U2O2Te in #139; r2SCAN meta-GGA; net magnetization 1.20 μ_B/atom
Cu2InGaSe4 in I-42m, at 300 K; r2SCAN meta-GGA; third-order force as a percentage of the second-order force for classical thermal displacements 22; four-phonon percentage of the total scattering rate of heat-carrying phonons 15; percentage contribution of tunneling to thermal conductivity 2
BaSrS2 in #166; r2SCAN+rVV10; minimum strontium–sulfur bond distance d_min 3.04 Å; minimum barium–sulfur bond distance d_min 3.16 Å
rock salt zirconium(IV) carbide in #225, at a temperature of 600 K; r2SCAN meta-GGA; median mean free path of heat-carrying phonons 29 nm; thermal-conductivity-weighted median phonon group velocity 3.8 km s⁻¹; median lifetime of the phonons responsible for heat conduction 6.9 ps